YFe$_5$As (space group P4/nmm, No. 129) was studied in r2SCAN, where its Wulff area fraction of the main facet family equals 43 %, its flatness of the crystal's equilibrium form equals 1.78, its crystal elongation from the Wulff construction equals 1 and its Wulff shape sphericity Ψ equals 0.87.
Within r2SCAN, Lu$_2$AgGa (space group Fm-3m, No. 225) is found to have an E$_{form}$ of -0.49 eV per atom.
Within r2SCAN, Zr$_4$W$_3$Re$_5$(001) (space group Amm2, No. 38) is found to have a γ$_{surf}$ of 2.90 J/m².
(NH4)2Cd(NH3)2(C2O4)Cl2 (space group P-1) was studied in derived from HSE06, and from the study of self-trapping (r²SCAN+rVV10, with the carrier's self-interaction removed), where its calculated band gap E$_g$ less the depth of the STH state equals 1.50 eV.